Calculated properties

crystal & space group & case & method & result \\
\hline
ZrPd5Ag2 & I4/mmm & (100) surface, 6.0 Å film & HSE06 & calculated Eg 0.0 eV \\
A15 V3Ge & Pm-3n & Na_Ge, 1/8 substitution & r2SCAN & cell length a 4.762 Å; ⟨d⟩ from the doped site to its 12 NNs 2.770 Å; relative change in volume per atom 1.661 % \\